Simulation summary

A substitutional Sb impurity at the Zr site (SbZr) in AlB2-type zirconium diboride (1 in 8) was studied in r²SCAN+SOC, where its DOS near E_F (about ±0.4 eV) equals 0.162 states/eV per atom.

a Ti₄CP₂N(112̄0) slab (P3̄m1) (7.8 Å film) was studied in LDA (remark: doubtful: it includes the strain energy of another functional's geometry), where its surface energy per unit area equals 2.65 J m-2.

Within PBEsol, TbRu4P12 (Im-3) is found to have a DOS near E_F (about ±0.4 eV) of 0.555 states/eV per atom, a spin polarization near E_F of -70.43 % and a highest spin moment of any atom of 5.794 μB.

A substitutional Mo impurity at the W site (MoW) in WCo₂Si₂ (I4/mmm) (1 in 5) was studied in HSE12s, where its DOS near E_F (about ±0.4 eV) equals 0.386 states/eV per atom.

Within r2SCAN, BiSb3Te3S3 (Pm) (remark: doubtful: it includes the strain energy of another functional's geometry) is found to have an enthalpy of mixing ΔH_mix from the P21/m end members BiSb₃S₆ and BiSb₃Te₆ of 30.80 meV/atom.

Within HSE06+D3(BJ), a sheet of TaHf₃Se₈ (P2/m) (2 layers) is found to have a theoretical electronic band gap of 0.00 eV.

Within r2SCAN, an In₂SrN₂(112̄0) slab (P6₃/mmc) (3.5 Å film) is found to have an ionization energy of 3.05 eV.

TaZr₅C₂N₄ (P6̄m2) was studied in PBEsol, where its DOS near E_F (about ±0.4 eV) equals 0.252 states/eV per atom.

Within PBEsol, TiCa₂SiSe₂O₁₂ (C2) is found to have a ΔE_f of -2.06 eV atom⁻¹.

Zn₅Hg₃S₄Te₄ (Pm) was studied in HSE06, where its theoretical highest occupied to lowest unoccupied eigenvalue gap equals 0.330 eV.

A substitutional Pd impurity at the Sn site (PdSn) in Ca₂SnO₄ (calcium orthostannate) (Pbam) (1 in 4) was studied in r2SCAN, where its theoretical widest band gap in the vicinity of the Fermi level equals 1.775 eV and its theoretical highest occupied to lowest unoccupied eigenvalue gap equals 1.775 eV. Experiment gives undoped Ca2SnO4 (Pbam) a band gap of 5.05 eV.

The (100) surface of BaSrZnP2 (Cmc21) (4.2 Å film) was studied in r2SCAN, where its ionization energy equals 2.50 eV.

Within PBEsol, the (010) surface of BaMg5Au2 (Immm) (12.4 Å film) is found to have a surface energy per unit area of 0.75 J m-2.

a GaYSe₂(112̄0) slab (R3̄m) (10.1 Å film) was studied in HSE06, where its ionization energy equals 4.22 eV.

a GaAu₂Y₃(110) slab (P4/mmm) (7.5 Å film) was studied in r2SCAN, where its average nearest-neighbor distance ⟨d_NN⟩ equals 3.021 Å, its z_max − z_min of the slab's atomic positions equals 5.172 Å and its shortest interatomic distance equals 2.899 Å.

A neutral Nb-on-Pd antisite (NbPd) in PdPtRhNb (I4̄m2) (32-atom cell, from the pure elements) was studied in r²SCAN+SOC, where its formation energy equals -0.16 eV.

Within HSE06, a neutral Ge vacancy defect (VGe) (site 2 of 4) in Sn₃Ge₂Si₂ (P1) (28-atom cell, from the pure elements) (remark: doubtful: it includes the strain energy of another functional's geometry) is found to have a formation energy of 1.52 eV.

Within r2SCAN, a substitutional Ge impurity at the Si site (GeSi) (site 3 of 3) in PdPtSi (Pm) (1 in 12) is found to have a DOS near E_F (about ±0.4 eV) of 0.207 states/eV per atom.

In2TeSe (Cm) was studied in LDA, where its theoretical minimum direct energy gap equals 0.831 eV.

A (101̄1)-oriented surface of ecandrewsite (zinc metatitanate) (8.4 Å film) was studied in r2SCAN, where its theoretical electronic band gap equals 3.13 eV. Measurements on bulk ZnTiO3 (R-3) find a band gap of 3.06 eV.

The (100) surface of HfNb2N (P4/nmm) (4.9 Å film) was studied in mBEEF, where its DOS near E_F (about ±0.2 eV) equals 0.719 states/eV per atom.

In substituting for Ge in Ca5GaGe2 (I4/mcm) (1 in 8) was studied in r²SCAN+SOC, where its DOS near E_F (about ±0.4 eV) equals 0.612 states/eV per atom.

an InCu₈(100) slab (I4/mmm) (15.5 Å film) was studied in BEEF-vdW, where its theoretical electronic band gap equals 0.00 eV.

Within WC, a (110) film of FeCo (about 8 Å thick) is found to have a theoretical electronic band gap of 0.00 eV.

Within r2SCAN, K₂Sb₂STe₃ (P1) is found to have a mean atomic volume of 38.3 Å^3/atom.

Al₄Pt₇Pd₅ (Amm2) was studied in TM (remark: doubtful), where its extinction coefficient κ (λ = 589 nm) equals 3.901.

A substitutional In impurity at the Si site (InSi) in Au₂YSi₂ (I4/mmm) (1 in 10) was studied in HSE06, where its energy of substitution equals 0.59 eV.

Within HSE06, an Al₅Cu₂(110) slab (I4/mmm) (9.9 Å film) is found to have an electron work function of 4.47 eV.

Ti4Pt5Zn (P4/mmm) was studied in vdW-DF2, where its DOS near E_F (about ±0.2 eV) equals 0.921 states/eV per atom.

Within WC, Mg₂SeS (P4̄m2) is found to have a mean atomic volume of 24.3 Å^3/atom.

Sn₃Pd₂RuMg₃ (P6̄2m) was studied in optB88-vdW, where its DOS near E_F (about ±0.4 eV) equals 0.431 states/eV per atom.

Within vdW-DF2, a substitutional Mg impurity at the Cu site (MgCu) in CuNa₅O₂S (P4/mmm) (1 in 4) is found to have an energy of substitution of -0.56 eV.